DFT results

Formula & Symmetry & Case & Theory & Result \\
\hline
monoclinic Cd₃Zn₃S₂Te₂Se₂ & #6 & - & DFT (r2SCAN) & theoretical band gap 0.8 eV \\
orthorhombic MoPt₂Si₃ & #26 & Mo-site W (WMo), 1-in-4 replacement & DFT-PBEsol & mean density of states in a window of roughly ±0.4 eV centred on EF 0.202 states/eV per atom \\